{"compound": "corundum (alumina)", "system": "carbon-lanthanum pair (CAl–LaAl), charge 0, C1 symmetry, local vibrational mode: the 3rd highest of 3, mainly a stretch of O-C", "method": "PBEsol at r2SCAN's lattice", "remark": "its lab check passed, but had no case like this", "vibrational frequency in the harmonic approximation [cm-1]": 931}
{"compound": "diamond (carbon)", "system": "aluminum-boron pair (AlC–BC), charge -1, spin 1/2, about C3v symmetry, nucleus: C with 4 C at 1.51 to 1.56 Å, 4.23 Å from the atom with the most spin, mean of 3 alike", "method": "DD-PBE0 on HSE06 geometries", "isotropic ¹³C hyperfine coupling constant [MHz]": 3.22, "axial component b of the carbon-13 hyperfine tensor (A∥ = a + 2b) [MHz]": 1.18, "site spin magnetisation (Voronoi-cell integration) [electrons]": 0.007}
{"compound": "amorphous 5:1:3 indium-gallium-zinc oxide", "system": "In atom (bonded to 6 O; 3.92 Å from the defect) at an O vacancy holding two H (charge 0; as two H on metals; the missing O was bonded to 2 In and 2 Zn; nearest metals In at 2.1 Å, Zn at 2.3 Å, In at 2.4 Å, Zn at 2.6 Å and Zn at 3.7 Å)", "method": "r2SCAN meta-GGA", "remark": "such values missed their lab check, which had only other elements; a learned potential made the glass", "¹¹⁵In NQCC (C_Q) [MHz]": 112, "ηQ": 0.15}
{"compound": "interstitial H in amorphous In-Hf-Zn oxide (In:Hf:Zn = 3:1:2)", "system": "145-atom sample no. 1", "method": "HSE06 (relaxed in HSE06)", "remark": "a learned potential made the glass; the activation energy is too high, to judge by measurements on In-Ga-Zn oxides", "long-range diffusion barrier relative to the most stable site, q = +1 [eV]": 1.14}
{"compound": "the reaction CH3CCCCH2* → CH3CC* + CH2C* on Al/Rh-terminated RhAl(110) precovered with 4.9 AlCl per nm²", "system": "1.01 nm² cell", "method": "optB88-vdW//rev-vdW-DF2", "remark": "the same calculation in rev-vdW-DF2 missed its lab check on clean surfaces' barriers; an adsorbed state may be short-lived", "reaction barrier measured from the adsorbed reactant [eV]": 1.13}
{"compound": "silicon (Si)", "system": "indium-tin pair (InSi–SnSi), total magnetic moment 1 μB for q = 0 and 0 μB for q = -1", "method": "DD-r2SCAN", "remark": "the pair isn't bound at some charges; such values missed their lab check", "photon energy of vertical emission on electron capture at charge 0, if radiative [eV]": 0.63, "optical ionization energy (vertical) for electron detrapping from charge -1 [eV]": 0.89, "vertical optical emission energy, defect to valence band, charge -1 before capture [eV]": 0.25, "vertical excitation energy from the VBM to the defect level, initial charge state 0 [eV]": 0.52}
{"compound": "Aurivillius-phase strontium bismuth tantalate", "space_group": "Cmc21", "system": "magnesium interstitial defect (Mg(i))", "method": "DD-RSH-CAM", "remark": "a lower state may be missing; this method missed its lab check", "E(0/2+) - E_VBM [eV]": 4.02, "E_CBM - E(0/2+) [eV]": 0.42}
{"compound": "single V atom on freestanding 1T-ZrS2 monolayer with two S vacancies at nearest sites on opposite faces", "method": "HSE06+rVV10 on r2SCAN+rVV10 geometries", "remark": "the same calculation in r2SCAN+rVV10 missed its lab check; includes a lasting relaxation of the sheet; the empty opening is metastable", "binding strength at the deepest site, measured from the isolated atom (positive if bound) [eV]": 3.60, "energy at the top of the pass-through barrier, relative to the atom far from the sheet [eV]": -2.45, "ΔE at the most stable site, relative to an adatom on the defect-free sheet [eV]": -0.22, "energy at the through-sheet saddle point with respect to an adatom on the defect-free sheet [eV]": 0.93}
{"compound": "tungstenite (tungsten disulfide)", "space_group": "P63/mmc", "system": "nitrogen-nitrogen pair (NS–NS), 2H polytype, lattice fixed to experiment, defect charge 0, point group Cs", "method": "RPBE", "mean N–W bond length over 3 bonds for the other of the two N atoms in the defect [angstrom]": 2.024, "⟨d(N–W)⟩ over 3 W neighbors of one of the defect's two N atoms [angstrom]": 2.024}
{"compound": "α-cristobalite SiO2(101) with 4.9 single silanols per nm²", "system": "reaction O-SiHMe(OEt)* + H2O → O-SiHMe(OH)* + EtOH (co-reactant's ligand exchange; following O-H* + SiHMe(OEt)2 → O-SiHMe(OEt)* + EtOH; the grafted Si is bonded to one O of the surface), 1.63 nm² cell", "method": "transition-state theory on HSE06-D3(BJ)//r2SCAN+rVV10 with a CCSD(T) cluster correction", "remark": "r2SCAN+rVV10 missed its lab check on barriers; a higher saddle may lie on the way", "log10 of the reaction rate per free site (s⁻¹) from the gas phase at 1 Torr and 100 °C": -8.3, "log10 of the reaction rate per free site (s⁻¹) from the gas phase at 1 Torr and 200 °C": -6.5, "log10 of the reaction rate per free site (s⁻¹) from the gas phase at 1 Torr and 300 °C": -5.3, "log10 of the reaction rate per free site (s⁻¹) from the gas phase at 1 Torr and 400 °C": -4.5, "log10 of the first-order rate constant in s⁻¹ for barrier crossing from the adsorbed state at 100 °C": -6.3, "log10 of the first-order rate constant in s⁻¹ for barrier crossing from the adsorbed state at 200 °C": -2.6}
{"compound": "4H-SiC", "space_group": "P63mc", "system": "Cl on C's site next to Ti on Si's site, 4H polytype, charge -1, Cs symmetry, atom: the defect's Cl, with 3 Si and 1 Ti as neighbours", "method": "r2SCAN meta-GGA", "remark": "the ground state's spin is unsure", "largest eigenvalue of the on-site force-constant matrix (all other atoms held fixed) [eV/Å²]": 11.2, "self-force constant along the middle principal axis with the rest of the lattice frozen [eV/Å²]": 10.4, "on-site force constant along the softest direction (all other atoms fixed) [eV/Å²]": 8.11}
{"compound": "gaseous SeO2(OH)", "system": "name: hydroxodioxoselenium", "method": "binary-encounter-Bethe (BEB) theory on G0W0 levels//ωB97X-D3(BJ)", "remark": "not checked against measurements", "total electron impact ionisation cross-section at 100 eV [Å²]": 8.24, "total electron impact ionisation cross-section at 200 eV [Å²]": 7.01, "total electron impact ionisation cross-section at 500 eV [Å²]": 4.34, "total electron impact ionisation cross-section at 1000 eV [Å²]": 2.69}
{"compound": "rhombohedral LaAlO3", "space_group": "R-3c", "system": "Si on Al's site next to a vacancy of Al, charge -2, atom: O with 1 Al at 1.81 Å and 4 La at 2.40 to 2.71 Å, 2.0 Å from the defect", "method": "r2SCAN ΔSCF", "remark": "such values missed their lab check", "binding-energy shift of the O 1s photoemission peak from its position in the defect-free material [eV]": -1.07, "O 1s initial-state CLS vs. defect-free bulk [eV]": -0.90, "final-state relaxation contribution to the O 1s BE shift from the perfect-lattice value [eV]": -0.17}
{"compound": "an extra Ga atom in amorphous TiN", "system": "relaxed from the largest voids, mean over sites", "method": "r2SCAN meta-GGA", "remark": "this method missed its lab check; a learned potential made the glass; a lower path may be missing; other atoms move most in some hops; the glass settled further at some sites; single hops understate the barrier to diffusion", "single-hop diffusion barrier, easiest hop [eV]": 1.64}
{"compound": "a-GaZnO (Ga:Zn = 1:1)", "system": "Zn atom (bonded to 4 O; 3.13 Å from the defect) at an O vacancy holding one H (charge +1; as H on metal; the missing O was bonded to 2 Ga and 1 Zn; nearest metals Ga at 1.6 Å, Ga at 2.0 Å, Zn at 2.5 Å, Zn at 3.1 Å and Zn at 3.3 Å)", "method": "HSE06 on r2SCAN geometries", "remark": "such values missed their lab check; a learned potential made the glass", "zinc-67 quadrupolar coupling C_Q [MHz]": 23.8}
{"compound": "In_Si point defect close to the interface of amorphous SiO2 on amorphous InGaZnO4", "system": "layer: amorphous SiO2, distance from interface 1: 0.2 Å, bonded atoms: 4 O", "method": "HISS", "remark": "one site in one model; involves a charge at which the stack's own anions bond to each other; a charge may be bound only by the small cell; the same calculation in HSE06 missed its lab check", "Fermi level above the amorphous InGaZnO4 VBM at which charge states +1 and 0 have equal formation energy [eV]": 0.54}